compound, functional, result
Mg2NF(001) [I4_1/amd]/indium arsenide (110) [F-43m], r²SCAN+rVV10 with HSE06 band edges, barrier height for holes going from Mg2NF to InAs -0.546 eV; barrier height for electrons going from InAs to Mg2NF 2.84 eV
copper zinc germanium sulfide (001) [I-42m]/Zn3Mo2O9(001) [P2_1/m], r²SCAN+rVV10 with HSE06 band edges, barrier height for holes going from Cu2ZnGeS4 to Zn3Mo2O9 2.59 eV; barrier height for electrons going from Zn3Mo2O9 to Cu2ZnGeS4 -0.149 eV
1L-WTeSe/1L-MoSSe, HSE06 with r²SCAN's spin-orbit shift, computed Eg(MoSSe) 1.94 eV; computed Eg(WTeSe) 1.49 eV
"indium phosphide (111)A [F-43m]/GST(0001) [P-3m1] interface, lattice match 2", r²SCAN+rVV10, ideal work of separation (W_sep) 0.407 J/m2; smallest cross-interface atomic separation 3.14 Å; interfacial dipole shift 0.330 eV